First-principles data

Compound & Symmetry & Theory & Mean atomic volume [Å³ per atom] \\
\hline
HfZrPt2Se8 & C2/m & PBE+D3(BJ) & 22 \\
Co1 Fe1 Si4 & C2/m, No. 12 & PBEsol & 13 \\